{"compound": "Sr2CuIrO6", "space_group": "I4/m", "method": "r2SCAN meta-GGA", "remark": "the magnetic order is undecided", "magnetic moment per atom [μB per atom]": 0.00}
{"compound": "Cu2MgSnTe4", "space_group": "I-4", "system": "(123) surface", "method": "r2SCAN+rVV10", "remark": "may be polar", "γ_surf [J/m²]": 0.53}
{"compound": "Pb3(AsO4)2", "space_group": "P21/c", "method": "perturbation theory (r2SCAN)", "AMSET input high-frequency relative permittivity": 4.5}
{"compound": "BaMn4Cl12", "space_group": "Im-3", "method": "r2SCAN+U+rVV10", "magnetic moment per atom [μB per atom]": 1.06}